Calculated properties

compound & space group & system & method & remark & result & experimental value \\
\hline
beta-trimagnesium diarsenide & P-3m1 & -2% (10-10) biaxial strain & GGA-PBEsol & without LO-TO splitting & ω_max(Γ) 292 cm^-1 & - \\
orthorhombic Al2 Br1 Cl1 Se2 & Pmm2 & - & PET-MAD-S 1.6+D3(BJ) (machine-learned potential) & - & ΔH_f -1.24 eV atom⁻¹ & - \\
Hf2Zr2TiSe10 & R-3m & - & GGA-PBEsol & - & atomic volume 20.7 A^3/atom & - \\
tetragonal Cr1 Mo1 O12 Te1 W1 & P4 & - & HSE06 hybrid DFT & doubtful: the step to a band edge, which was taken from another method's bands, may not hold here & theoretical band gap 1.32 eV & - \\
tetragonal Ba2 O6 Ti1 Zr1 & P4/mmm & +3% (100) biaxial strain & PET-MAD-S 1.6 (machine-learned potential) & - & atomic volume 14.4 A^3/atom & - \\
In2TeSe & - & sheet & DFT-LDA & - & effective mass of electrons 0.16 m_0 & - \\
rhombohedral Ag3 Br2 Cl2 Na1 & R-3m & at a pressure of 1 GPa & GGA-PBE & - & atomic volume 23.1 A^3/atom & - \\
α-quartz silicon(IV) oxide & - & +1% (0001) biaxial strain & GGA-PBE & doubtful: the differences between the cells may be largely numerical noise or rounding & effective mass of electrons 0.54 m_0 & SiO2 (amorphous): electron mass = 0.5 m_e (film, tunnelling effective mass, thermally grown thin oxide, Fowler-Nordheim tunnelling) \\
orthorhombic Cr1 Ta1 & Cmmm & fixed GaTa cell & GGA-PBE & without LO-TO splitting & ω_max(Γ) 189 cm^-1 & - \\
tetragonal C4 Ge1 Si5 & I-4m2 & +1% strain applied along the [001] axis & MACE-MPA-0 (machine-learned potential) & - & strain energy 0.692 meV per atom; σ_uniaxial (tensile > 0) 1.814 GPa & - \\
orthorhombic Au1 Co1 Sn8 & C222 & - & WC & - & ΔH_f -0.10 eV atom⁻¹ & - \\
orthorhombic zinc metatitanate & Pna21 & - & rigid-ion Morse (force field) & doubtful & atomic volume 10.0 A^3/atom & - \\
tetragonal Hg1 Pb4 Pd1 & I422 & -1% strain applied along the [001] axis & r2SCAN meta-GGA & - & theoretical band gap 0.00 eV & - \\
orthorhombic Si8 Ta1 W3 & Pmmm & +2% (001) biaxial strain & SevenNet-l3i5 (machine-learned potential) & - & strain energy 14.27 meV per atom; ⟨σ_∥⟩ (tension positive) 8.005 GPa & - \\
chromatite (calcium chromate(VI)) & - & +1.5% (001) biaxial strain & GGA-PBE & - & strain energy 1.807 meV per atom; ⟨σ_∥⟩ (tension positive) 1.584 GPa & - \\
rhombohedral zinc silicon nitride & R-3m & -3% (0001) biaxial strain & SevenNet-l3i5 (machine-learned potential) & - & strain energy 37.32 meV per atom; ⟨σ_∥⟩ (tension positive) -23.93 GPa & - \\